r2SCAN+U run on Cs3FeO5P in Cc, No. 9 finished: density = 4.25 g/cm³, energy above competing phases = 128 meV/atom